First-principles data

Cr3Ga in Pm-3n
functional: DFT-PBEsol
N(E) within ~0.4 eV of E<sub>F</sub>: 0.656 states/eV per atom

211 MAX phase Zr<sub>2</sub>AlC
functional: DFT (LDA)
N(E) within ~0.4 eV of E<sub>F</sub>: 0.403 states/eV per atom

ordered In<sub>0.5</sub>Ga<sub>0.5</sub>Se in P4/mmm, tetragonal, P<sub>Se</sub> center (next to 4 Ga and 2 In), 1 in 16
functional: DFT (LDA)
N(E) within ~0.4 eV of E<sub>F</sub>: 0.389 states/eV per atom

BaMg<sub>2</sub>PbSb in Pmm2, orthorhombic
functional: vdW-DF-C09
N(E) within ~0.4 eV of E<sub>F</sub>: 0.204 states/eV per atom

HfTi<sub>2</sub>N<sub>3</sub> in I4/mmm, tetragonal, neutral N<sub>i</sub> center, 30-atom cell
functional: DFT-r2SCAN
N(E) within ~0.4 eV of E<sub>F</sub>: 0.323 states/eV per atom

YNiAl in P31m, trigonal, Li<sub>Ni</sub> center (9-fold site), 1 in 9
functional: rSCAN
N(E) within ~0.4 eV of E<sub>F</sub>: 0.699 states/eV per atom

Mn<sub>6</sub>FeCu in Pm-3, cubic
functional: DFT-PBEsol
remark: doubtful
N(E) within ~0.4 eV of E<sub>F</sub>: 1.385 states/eV per atom

monostrontium ruthenate (SrRuO<sub>3</sub>) in Imma, orthorhombic, N<sub>O</sub> center (5-fold site), 1 in 18
functional: DFT-r2SCAN
N(E) within ~0.4 eV of E<sub>F</sub>: 0.293 states/eV per atom
spin polarisation near the Fermi level: -74.58 %
total spin moment m<sub>s</sub> of the cell: 9 Bohr magnetons
max. atomic spin moment m<sub>s</sub>: 1.151 Bohr magnetons

LiSn<sub>2</sub>As<sub>2</sub> in C2/m, monoclinic
functional: DFT-r2SCAN
N(E) within ~0.4 eV of E<sub>F</sub>: 0.260 states/eV per atom
maximum phonon frequency at Γ (simulation cell): 241.0 cm-1

alpha-tin(II) oxide, neutral V<sub>Sn</sub> center, under -0.75% of biaxial strain in the (001) plane, 32-atom cell
functional: DFT-r2SCAN
N(E) within ~0.4 eV of E<sub>F</sub>: 0.102 states/eV per atom

ordered Sn<sub>0.2</sub>Ge<sub>0.8</sub> in Cm, monoclinic, As<sub>Sn</sub> center (site 2 of 2), 1 in 6
functional: DFT-r2SCAN
N(E) within ~0.4 eV of E<sub>F</sub>: 0.120 states/eV per atom

CaMnSi in P4/nmm, Al substituting for Si, 25% Al
functional: MS2
N(E) within ~0.4 eV of E<sub>F</sub>: 0.596 states/eV per atom
spin polarisation near the Fermi level: -25.59 %
total spin moment m<sub>s</sub> of the cell: 9.507 Bohr magnetons
max. atomic spin moment m<sub>s</sub>: 2.379 Bohr magnetons

Li<sub>5</sub>ScN<sub>2</sub>Te in P4/mmm, tetragonal, Co<sub>Sc</sub> center, 1 in 4
functional: optB88-vdW
N(E) within ~0.4 eV of E<sub>F</sub>: 0.150 states/eV per atom
spin polarisation near the Fermi level: -17.95 %
total spin moment m<sub>s</sub> of the cell: 3.699 Bohr magnetons
max. atomic spin moment m<sub>s</sub>: 2.109 Bohr magnetons

TiMoN2 in P3m1
functional: DFT (LDA)
N(E) within ~0.4 eV of E<sub>F</sub>: 0.502 states/eV per atom

HfZr<sub>2</sub>N<sub>3</sub> in Immm, orthorhombic, C<sub>N</sub> center (site 1 of 2), 16.7% C
functional: TPSS
remark: doubtful: the k-mesh, or the interpolation on it, may be too coarse
N(E) within ~0.4 eV of E<sub>F</sub>: 0.276 states/eV per atom

ordered Ga<sub>0.125</sub>Al<sub>0.875</sub>As in C2/m, monoclinic, neutral V<sub>Al</sub> center (site 4 of 4), 32-atom cell
functional: DFT-PBEsol
N(E) within ~0.4 eV of E<sub>F</sub>: 0.384 states/eV per atom

ZrTaN2 in P-6m2, V substituting for Zr, 1 in 9
functional: DFT-PBEsol
N(E) within ~0.4 eV of E<sub>F</sub>: 0.349 states/eV per atom

WSiC<sub>2</sub> in P3m1, trigonal
functional: rev-vdW-DF2
N(E) within ~0.4 eV of E<sub>F</sub>: 0.327 states/eV per atom

YCoGa<sub>5</sub> in P4/mmm, tetragonal, Pd<sub>Co</sub> center, 1 in 4
functional: r²SCAN+rVV10
N(E) within ~0.4 eV of E<sub>F</sub>: 0.297 states/eV per atom

GeSi<sub>6</sub>C<sub>6</sub>Sn in Cm, monoclinic, neutral V<sub>Si</sub> center (site 3 of 6), 42-atom cell
functional: revPBE
N(E) within ~0.4 eV of E<sub>F</sub>: 0.199 states/eV per atom

TaNb7N8 in Pmm2, V substituting for Nb (site 5 of 7), 14.3% V
functional: DFT-PBEsol
N(E) within ~0.4 eV of E<sub>F</sub>: 0.239 states/eV per atom

SrCaRu2O6 in Amm2, neutral O vacancy (site 2 of 4), 30-atom cell
functional: DFT-PBEsol
N(E) within ~0.4 eV of E<sub>F</sub>: 0.660 states/eV per atom

ScCuSi in P-62m, hexagonal, As<sub>Si</sub> center (next to 6 Cu and 3 Sc), 1 in 9
functional: DFT-PBE
N(E) within ~0.4 eV of E<sub>F</sub>: 0.246 states/eV per atom

hcp copper, neutral H<sub>i</sub> center, 36-atom cell
functional: LAK
N(E) within ~0.4 eV of E<sub>F</sub>: 0.286 states/eV per atom

body-centered cubic metallic silver
functional: DFT-PBE
remark: doubtful
N(E) within ~0.4 eV of E<sub>F</sub>: 0.276 states/eV per atom

HfW<sub>2</sub>NbO<sub>8</sub> in P2/m, monoclinic, neutral V<sub>W</sub> center, 24-atom cell
functional: DFT-r2SCAN
N(E) within ~0.4 eV of E<sub>F</sub>: 0.230 states/eV per atom

MoAl5 in R-3c, neutral Mo vacancy, 48-atom cell
functional: DFT-PBE
N(E) within ~0.4 eV of E<sub>F</sub>: 0.287 states/eV per atom

Si<sub>3</sub>C in Imm2, orthorhombic, B<sub>Si</sub> center (site 1 of 3), 1.85% B
functional: DFT-PBEsol
N(E) within ~0.4 eV of E<sub>F</sub>: 0.140 states/eV per atom

Pb2GeSn in R3m, Sb substituting for Ge, 14.3% Sb
functional: DFT-r2SCAN
N(E) within ~0.4 eV of E<sub>F</sub>: 0.199 states/eV per atom

SnGe2 in P3m1
functional: DFT-PBEsol
remark: doubtful
N(E) within ~0.4 eV of E<sub>F</sub>: 0.092 states/eV per atom

Zr<sub>3</sub>Ti<sub>4</sub>N<sub>7</sub> in Immm, orthorhombic, Sn<sub>Ti</sub> center (site 2 of 2), 12.5% Sn
functional: DFT-PBE
N(E) within ~0.4 eV of E<sub>F</sub>: 0.430 states/eV per atom

IrCuAl<sub>2</sub> in Pmmm, orthorhombic, Si<sub>Al</sub> center, under -3% of biaxial strain in the (100) plane, 12.5% Si
functional: DFT-PBE
N(E) within ~0.4 eV of E<sub>F</sub>: 0.347 states/eV per atom